compound & system & theory & remark & result \\
\hline
hydroxylated (001) face of monoclinic-phase ZrO2 bearing 7.5 bridging OH groups per square nanometer & C atom (in C6H16HfN2; bonded to 3 H and C; C-C 1.53 Å) of the adsorbed product of the step O-H* + O-Hf(NEtMe)3* → (O)2Hf(NEtMe)2* + HNEtMe (earlier: Hf(NEtMe)4 binds at O-H and loses NEtMe as HNEtMe), θ = 0.93 nm⁻² & HSE06 ΔSCF on r2SCAN+rVV10 geometries & its lab check passed, but had no case like this; the product may have lower forms & C 1s core-level binding energy (CLBE, from the surface's pre-adsorption vacuum level, aligned to one measured peak) 289.44 eV \\
clean (110) surface of molybdenum & C atom (in C8H20N2Si; bonded to 2 H, N and C; C-N 1.46 Å, C-C 1.52 Å; one of 2 alike) of reacted SiH2(NEt2)2 (split into C8H21N2Si (on Mo) and H (on Mo)), θ = 0.65 nm⁻² & PBEsol ΔSCF on r2SCAN+rVV10 geometries & its lab check passed, but had no case like this; other products may be lower & C 1s binding energy (referenced to the Fermi level, calibrated to one measured line) 285.60 eV \\
pristine monoclinic HfO2(-111) & C atom (in C12H10Co2O6; bonded to O and Co; one of 4 alike) of reacted dicobalt hexacarbonyl tert-butylacetylene (rearranged), θ = 0.76 nm⁻² & HSE06 ΔSCF on r2SCAN+rVV10 geometries & its lab check passed, but had no case like this; other products may be lower; less sure, as electrons probably drifted into a level that the hole pulls down & C 1s core-level binding energy (CLBE, from the surface's pre-adsorption vacuum level, aligned to one measured peak) 294.03 eV \\
bare Ru(0001) & C atom (bonded to H, O and 2 C; C-O 1.43 Å, C-C 1.51 to 1.52 Å; one of 3 alike) of intact adsorbed Hf(OiPr)4, coverage 0.63 per nm² & PBEsol ΔSCF on r2SCAN+rVV10 geometries & its lab check passed, but had no case like this & C 1s binding energy (referenced to the Fermi level, calibrated to one measured line) 286.21 eV \\
α-cristobalite SiO2(101) slab with single (Q3) silanols at a coverage of 4.9 nm⁻² & C atom (in CH5GaN; bonded to 3 H and Ga) of the adsorbed product of the step O-GaMe2* + NH3 → O-GaMe(NH2)* + CH4 (earlier: GaMe3 binds at O-H and loses Me as CH4), θ = 0.61 nm⁻² & HSE06 ΔSCF on r2SCAN+rVV10 geometries & its lab check passed, but had no case like this; the product may have lower forms & C 1s core-level binding energy (CLBE, from the surface's pre-adsorption vacuum level, aligned to one measured peak) 290.01 eV \\
amorphous Al2O3 with 7.2 OH per nm² & C atom (bonded to 3 H and N; one of 4 alike) of intact adsorbed Hf(NEtMe)4, coverage 0.45 per nm² & HSE06 ΔSCF on r2SCAN+rVV10 geometries & its lab check passed, but had no case like this; one small patch, and a learned potential made the glass; the surface is metastable, as it has a lower form; at best metastable, as a reacted form is lower & C 1s core-level binding energy (CLBE, from the surface's pre-adsorption vacuum level, aligned to one measured peak) 290.61 eV \\
β-Si3N4 (0001) surface without adsorbates & C atom (bonded to H, 2 C and Ru; one of 6 alike) of intact adsorbed Ru(EtCp)2, θ = 0.67 nm⁻² & r2SCAN ΔSCF on r2SCAN+rVV10 geometries & its lab check passed, but had no case like this; the surface is metastable, as it has a lower form; partly dissociated, with a bond stretched by over 18% & C 1s core-level binding energy (CLBE, from the surface's pre-adsorption vacuum level, aligned to one measured peak) 290.19 eV \\
bare silicon (111) in the adatom and rest-atom (2×2) reconstruction & C atom (bonded to 2 C and N) of intact adsorbed aniline, θ = 0.65 nm⁻² & PBEsol ΔSCF on r2SCAN+rVV10 geometries & the real surface's full reconstruction is left out & C 1s core-level binding energy (CLBE, from the surface's pre-adsorption vacuum level, aligned to one measured peak) 290.15 eV \\
clean (101)-oriented anatase-type TiO2 surface & C atom (bonded to 3 H and Al; C-Al 1.97 Å) of intact adsorbed AlMe2Cl, θ = 0.86 nm⁻² & HSE06 ΔSCF on r2SCAN+rVV10 geometries & its lab check passed, but had no case like this & C 1s core-level binding energy (CLBE, from the surface's pre-adsorption vacuum level, aligned to one measured peak) 288.39 eV \\
clean (100) surface of copper & C atom (bonded to O and 2 C, and to Cu of the surface; one of 2 alike) of intact adsorbed acetylacetone (enol), θ = 0.99 nm⁻² & r2SCAN ΔSCF on r2SCAN+rVV10 geometries & its lab check passed, but had no case like this & C 1s binding energy (referenced to the Fermi level, calibrated to one measured line) 285.00 eV \\
Ir(111), with a quarter layer of O in fcc hollows (2×2) & C atom (bonded to H and 2 C, and to O of the surface) of intact adsorbed CpH, coverage 0.98 per nm² & PBEsol ΔSCF on r2SCAN+rVV10 geometries & its lab check passed, but had no case like this; a bond of the surface opens & C 1s binding energy (referenced to the Fermi level, calibrated to one measured line) 285.42 eV \\